Simulation summary

With revPBE, we obtain for a (110)-oriented N2OTi2Zr surface (I4mm, #107) (d_slab = 4.4 Å) a density of states within about 0.2 eV of the Fermi level of 0.544 states/eV per atom.
With DFT-PBEsol, we obtain for a (110)-oriented α-Cr surface (d_slab = 8.0 Å) (remark: doubtful) a density of states within about 0.2 eV of the Fermi level of 1.057 states/eV per atom.
With DFT-PBE, we obtain for a (010)-oriented Ge2NbTi surface (Cmmm, #65) (d_slab = 9.4 Å) a density of states within about 0.2 eV of the Fermi level of 0.684 states/eV per atom.
Calculations on a (11-20)-oriented C2NbTa surface (P-6m2, #187) (d_slab = 4.5 Å) with RPBE yield a density of states within about 0.2 eV of the Fermi level of 0.618 states/eV per atom.